antipolar orthorhombic (Pbca) ZrO2 with In on 6.25% of the cation sites and compensating vacancies on 1.56% of the O sites, clamped to the polar phase's (111) plane at -2% biaxial strain, in its own lowest orientation, one quasi-random Zr30In2O63 cell | r2SCAN (remark: not checked against measurements) | smallest of the three pseudocubic lattice parameters: 5.027 Å | middle pseudocubic lattice parameter: 5.082 Å | maximum pseudocubic lattice parameter: 5.233 Å
m-phase HfO2 (P21/c) containing barium at 6.25% and niobium at 12.5% of all cations, zero stress, one Hf26Nb4Ba2O64 special quasirandom structure (SQS) | PBEsol (remark: not checked against measurements) | smallest of the three pseudocubic lattice parameters: 5.152 Å | middle pseudocubic lattice parameter: 5.195 Å | maximum pseudocubic lattice parameter: 5.297 Å